DFT results

1. Ag3Bi3TiSe8 in R-3m: r²SCAN+rVV10 average Bader volume per Ag atom 19.4 Å³, average Bader volume per Bi atom 23.7 Å³, average Bader volume per Ti atom 10.2 Å³, average Bader volume per Se atom 29.4 Å³
2. RuRhPt2 in I-4m2: DFT (r2SCAN) average Bader volume per Ru atom 13.2 Å³, average Bader volume per Rh atom 13.4 Å³, average Bader volume per Pt atom 15.5 Å³
3. orthorhombic Cs2ZnS2 in Ibam: r²SCAN+rVV10 average Bader volume per Cs atom 37.9 Å³, average Bader volume per Zn atom 12.5 Å³, average Bader volume per S atom 34.1 Å³
4. monoclinic Hg3UTe2Br6 in C2/m: r²SCAN+U average Bader volume per Hg atom 30.1 Å³, average Bader volume per U atom 20.1 Å³, average Bader volume per Te atom 36.2 Å³, average Bader volume per Br atom 39.1 Å³
5. monoclinic Ba2CoN2 in C2/m: DFT (r2SCAN) average Bader volume per Ba atom 26.6 Å³, average Bader volume per Co atom 15.8 Å³, average Bader volume per N atom 16.5 Å³
6. CePdIn2 in Cmcm: DFT (r2SCAN) average Bader volume per Ce atom 22.7 Å³, average Bader volume per Pd atom 23.2 Å³, average Bader volume per In atom 23.7 Å³
7. tetragonal TaNb14Ge in P4/mmm: DFT (r2SCAN) average Bader volume per Ta atom 18.8 Å³, average Bader volume per Nb atom 17.6 Å³, average Bader volume per Ge atom 20.7 Å³
8. orthorhombic CaAgAl in Pnma: DFT (r2SCAN) average Bader volume per Ca atom 14.6 Å³, average Bader volume per Ag atom 32.1 Å³, average Bader volume per Al atom 19.5 Å³